Calculated properties

reactant complex of the gas-phase oxidative addition Ir(acac)(CO) + N2H4 → Ir(acac)(NH2)2(CO), singlet; acac: acetylacetonate; PW6B95-D3(BJ)//ωB97X-D3(BJ) (remark: not checked against measurements); ΔH(298 K) relative to separated reactants -201.4 kJ/mol
wet-etch step in which aqueous F⁻ breaks the Si-O bond of the SiO2 cluster model Si(OH)F2-OSiH3, 1 further explicit water, etchant at 1 mol/L, associative path; ωB97M-V/SMD//B3LYP-D4 (remark: this method missed its lab check; with so few waters the separated reactants lie too high, so the etchant seems too reactive); largest free energy barrier at 25 °C measured from the reactants or any preceding minimum 80.8 kJ/mol; lg(k/s⁻¹) per bond from Eyring theory at 25 °C and c(etchant) = 1 mol/L -1.4; base-10 logarithm of the second-order rate constant per bond in L/(mol·s) from the Eyring equation at 25 °C and infinite dilution 8.5
isolated Mo adatom at the A-type step (square microfacet) of Co(0001); transition-state theory on RPBE (remark: the same calculation in r2SCAN+rVV10 missed its lab check on barriers; a lower route may have been missed; functionals disagree on its spin); hopping rate per path for step descent at 25 °C 1.1 s⁻¹; hopping rate per path for step descent at 100 °C 390 s⁻¹; hopping rate per path for step descent at 250 °C 300000 s⁻¹; hopping rate per path for step descent at 400 °C 1.2e+07 s⁻¹
gas-phase transition state leading from WF6 and cyclic OSiH2OSiH2 to W(OSiH2OSiH2F)F5, singlet path; second reactant: a molecular model of a siloxane ring of two Si; surface modeled: silica; ωB97X-D3(BJ); magnitude of the imaginary wavenumber 147 cm⁻¹; total Hirshfeld charge of the reactant 1 fragment -0.03 e
Pd5Ga3 (Pbam), r²SCAN geometry, c < a < b setting; GGA-PBEsol; average Fermi velocity 4.61 ×10⁵ m/s
a-Si2N2O, reaction Si-N + H2O → Si-OH + H-N of one molecule with one Si-N bond, attack on Si bonded to 4 N, cleaving one typical 1.75 Å bond to N that links 3 Si, at 90° and 151° to that bond; PBE0-D3(BJ) on r2SCAN+rVV10 geometries (remark: a learned potential made the glass); calculated zone-center band gap of the bare supercell before adding the molecule 4.96 eV; calculated zone-center band gap of the supercell with the intact molecule next to the reaction site 4.95 eV; calculated HOMO–LUMO gap of the transition-state cell at Γ 5.04 eV; calculated Γ-point band gap of the product supercell 5.04 eV
amorphous As2Se3, reaction As-As + H2O → As-OH + H-As of one molecule with one As-As bond, at one 2.57 Å bond picked for a low transition state and for a low product, with the attacked As bonded to 2 Se and 1 As, and the leaving As to 2 Se and 1 As at angles of 97° and 98° to the bond; rev-vdW-DF2 on r2SCAN+rVV10 geometries (remark: barely checked against measurements; a learned potential made the glass; probably about 0.2 eV too low, to judge by coupled cluster on molecules; a higher saddle may lie on the way); relative TS energy ΔETS (w.r.t. the gas-phase reactant and guest-free glass) 0.86 eV; E_act with respect to the molecule's most favorable state next to the bond 1.19 eV
Mo(110) with 3.6 F/nm² on the terrace, etch step *MoOF3 + *F → MoOF4(g) (the Mo is an adatom, and takes F from the terrace), 1.12 nm^2 surface supercell; r2SCAN+rVV10 (remark: not checked against measurements; a lower path may exist; other bonds change too; the saddle may be that of another motion); energy barrier 1.31 eV; reverse barrier from the adsorbed products 1.07 eV; overall barrier including desorption (largest rise from any state to a later one) 4.79 eV
4H-silicon carbide, nearest-neighbor Al_Si–V_C pair, 4H polytype, charge 0, spin 1/2, on the hexagonal site of C and the quasi-cubic site of Si, about Cs symmetry, nucleus: Si with 4 C at 1.88 Å, 3.01 Å from the atom with the most spin; HSE (remark: the isotropic part lacks core polarization); isotropic part of the ²⁹Si hyperfine tensor -27.3 MHz; anisotropic part b of the silicon-29 hyperfine interaction (where A∥ = a + 2b) -2.66 MHz
one Bi atom on free-standing monolayer 1H-WS2 with a vacancy of one W and three of its S neighbours (cut from the upper face); r2SCAN+rVV10 (remark: not checked against measurements); through-sheet diffusion barrier from above, starting at the landing site 1.88 eV; through-sheet diffusion barrier from below, starting at the landing site 1.80 eV
amorphous In-Ga-O with In:Ga = 1:2, Ga atom (neighbours O at 1.80, 1.90, 1.96 and 2.24 Å; nearest metal Ga at 2.68 Å; 1.64 Å from the defect) with the most spin in its sphere at an O vacancy (charge +1; the missing O was bonded to 3 Ga; nearest metals Ga at 1.6 Å, Ga at 1.9 Å, Ga at 2.2 Å, In at 3.2 Å and Ga at 3.7 Å); r²SCAN (remark: not checked against measurements; a learned potential made the glass; this method's Ga and In couplings were 30 to 70% too small in two measured radicals; the isotropic part lacks core polarization; this form is never the stable one in HSE06); ⁶⁹Ga isotropic hyperfine coupling constant 1480 MHz; principal hyperfine parameter Aii(⁶⁹Ga), smallest by absolute value 1422 MHz; intermediate-magnitude principal component of the gallium-69 hyperfine interaction 1423 MHz; principal value of A(⁶⁹Ga) with the largest magnitude 1594 MHz
C2H4(ads) → 2 CH2(ads) on RuAl(100) with Al termination; rev-vdW-DF2 (remark: not checked against measurements); energy change of the surface reaction, each species adsorbed on its own 0.74 eV
CrB-type HfAl; r2SCAN+SOC + Boltzmann transport (remark: the same calculation in r2SCAN missed its lab check); phonon-limited electrical resistivity along a at 373 K 18.8 micro-ohm cm; electron-phonon resistivity at 373 K along [010] 53.7 micro-ohm cm; ρc(373 K), phonon-limited 46.5 micro-ohm cm; directionally averaged electron-phonon resistivity at 373 K 32.2 micro-ohm cm
the reaction Cu(CH3)* + H* → Cu* + CH4* on Al-terminated θ-CuAl2(001); rev-vdW-DF2 (remark: this method puts whole depositions too far uphill; the surface itself rearranges); energy change of the surface reaction, each species adsorbed on its own -0.35 eV
zinc-blende Ge0.5Si0.5, Co_Ge center, ordered cell, defect charge -1, defect density 1e20 cm⁻³, relaxation time approximation at 300 K, scattering by free carriers not included; r2SCAN + T-matrix and Boltzmann transport (remark: this method missed its lab check on dopants that give free carriers; rough, as its electronic state depends on the k-points; the real, disordered material conducts heat much less well; rough, as its distortion may be an artifact of one k-point); frequency below which phonons contribute 50% of κL 2.4 THz; phonon mean-free-path threshold below which 50% of heat conduction occurs 90 nm
bare Rh(111) surface, N atom (in C8H24N4Ta; bonded to 2 C and Ta; N-C 1.44 Å, N-Ta 2.06 Å) of reacted Ta(NMe2)5 (split into C8H24N4Ta (on Rh) and C2H6N (on Rh)), surface coverage 1.01 nm⁻²; r2SCAN ΔSCF on r2SCAN+rVV10 geometries (remark: not checked against measurements; other products may be lower; the hole is probably overscreened in this small cell; a charge-transfer final state, so the main line may lie higher); N 1s core-electron binding energy shift ΔCEBE relative to the mean over non-equivalent N atoms with 2 C and Ta as bonded neighbours in Ta(NMe2)5 vapour, after adding the work function of the surface without the adsorbate 0.20 eV; final-state (screening) part of the N 1s shift (relative to N bonded to 2 C and Ta in gaseous Ta(NMe2)5, the mean over its unlike such atoms, after adding the adsorbate-free surface's work function) -1.61 eV